Calculated properties

r2SCAN+rVV10 gives a surface Si atom (bonded to 2 Si and Ge, and to F of the adsorbate; 2.9 Å below the adsorbate-free surface's top heavy atom) beside reacted ClF3 (split into Cl (on Si) and 3 × F (on Si)) on Si0.5Ge0.5(100) with Si–OH and Ge–H on every dimer, alternating sides along the dimer row (0.82 nm⁻² coverage) (remark: one random arrangement of the alloy; other products may be lower) a shortest bond length Si-Si of 2.34 Å, a longest bond length Si-Si of 2.40 Å, a bond length Si-Ge of 2.38 Å and a bond length Si-F (to the adsorbate) of 1.62 Å. r2SCAN+rVV10 predicts that a surface Si atom (bonded to 3 Si, and to N of the adsorbate; 1.1 Å below the adsorbate-free surface's top heavy atom) beside intact adsorbed pyridine on adsorbate-free Si(111) (2×2) surface with adatoms and rest atoms (0.65 nm⁻² coverage) (remark: the real surface's full reconstruction is left out) has a shortest bond length Si-Si of 2.35 Å, a longest bond length Si-Si of 2.37 Å and a bond length Si-N (to the adsorbate) of 1.81 Å.